Calculated properties

| Formula | Space group | System | Method | Remark | Calculated band gap [eV] |
|---|---|---|---|---|---|
| CrZnF6 | R-3 | [0001] axis strained uniaxially by +1.2% | GGA-PBEsol | - | 0.00 |
| InSc4YN6 | Pmmm | - | AM05 | - | 0.33 |
| B3N2As | I-4m2 | at 5 GPa | GFN1-xTB (tight binding) | - | 3.20 |
| Ag2LuLiP2 | P-3m1 | using the LiLaAg2P2 cell parameters | GGA-PBEsol | - | 0.00 |
| Heusler AlRu2Nb | - | [001] axis strained uniaxially by +0.8% | HSE | doubtful | 0.26 |
| PdLaSi | P-6m2 | - | BEEF-vdW | - | 0.00 |
| Mn2TaS6 | C2/m | - | HSE | - | 0.00 |
| Al3Ru2 | I4/mmm | -3% (110) biaxial strain | PBEsol+DMFT | - | 0.00 |